{"formula": "orthorhombic Y5Si3", "sg": "#69", "case": "Ga_Si defect (10-fold site), 1-in-12 replacement", "xc": "HSE06", "substitutional energy [eV]": 0.1}
{"formula": "tetragonal SrTiO3", "sg": "I4/mcm", "case": "K substituting for Ti, 1 in 8", "xc": "MACE-MPA-0 (machine-learned potential)", "substitutional energy [eV]": 12.2}
{"formula": "rhombohedral Cd2HgZnTe4", "sg": "#160", "case": "Al_Hg defect, 1-in-4 replacement", "xc": "optB88-vdW", "remark": "doubtful: it includes the strain energy of another functional's geometry", "substitutional energy [eV]": -0.5}
{"formula": "orthorhombic Zr3WN6", "sg": "#36", "case": "Nb_W defect, 1-in-4 replacement", "xc": "r2SCAN", "remark": "doubtful", "substitutional energy [eV]": 0.6}
{"formula": "rhombohedral MgCN2", "sg": "#166", "case": "Sn_Mg defect, 1-in-8 replacement", "xc": "r2SCAN+SOC", "remark": "doubtful: it includes the strain energy of another functional's geometry", "substitutional energy [eV]": 4.9}
{"formula": "D022 TaAl3", "case": "Ni_Ta defect, 1-in-9 replacement", "xc": "r2SCAN", "substitutional energy [eV]": 1.2}
{"formula": "tetragonal Ni5GaBi", "sg": "#123", "case": "In_Bi defect, 1-in-4 replacement", "xc": "r2SCAN+SOC", "remark": "doubtful: it includes the strain energy of another functional's geometry", "substitutional energy [eV]": -0.4}
{"formula": "tetragonal Pt2CuAl3", "sg": "#115", "case": "Cd_Al defect (next to 4 Pt), 1-in-12 replacement", "xc": "HSE06", "remark": "doubtful: it includes the strain energy of another functional's geometry", "substitutional energy [eV]": 1.4}
{"formula": "Hf2TaS5Te", "sg": "P3m1", "case": "Se substituting for S (site 4 of 5), 1 in 20", "xc": "PET-MAD-S 1.6 (machine-learned potential)", "remark": "doubtful: it includes the strain energy of another functional's geometry", "substitutional energy [eV]": 0.5}
{"formula": "orthorhombic Mo5B2P", "sg": "#69", "case": "C_B defect, 1-in-8 replacement", "xc": "PBEsol", "substitutional energy [eV]": 1.7}
{"formula": "A15 V3Ni", "case": "Bi_V defect, 1-in-24 replacement", "xc": "PET-MAD-S 1.6 (machine-learned potential)", "substitutional energy [eV]": 1.6}
{"formula": "cubic Ti2Co", "sg": "#227", "case": "Zr_Ti defect (6-fold site), 1-in-16 replacement", "xc": "SevenNet-0 (machine-learned potential)", "substitutional energy [eV]": 0.5}
{"formula": "rhombohedral ZnWF6", "sg": "#148", "case": "Nb_W defect, 1-in-4 replacement", "xc": "r2SCAN", "remark": "doubtful", "substitutional energy [eV]": -4.0}
{"formula": "L10 NiFe", "case": "Re_Ni defect, 1-in-16 replacement", "xc": "BEEF-vdW", "remark": "doubtful: it includes the strain energy of another functional's geometry", "substitutional energy [eV]": 1.0}
{"formula": "cubic YZr3N4", "sg": "#221", "case": "Hf_Zr defect, 1-in-12 replacement", "xc": "HSE06", "substitutional energy [eV]": 0.1}
{"formula": "BaSr4Zn", "sg": "P4/mmm", "case": "Al substituting for Zn, 1 in 4", "xc": "BEEF-vdW", "remark": "doubtful: it includes the strain energy of another functional's geometry", "substitutional energy [eV]": 0.2}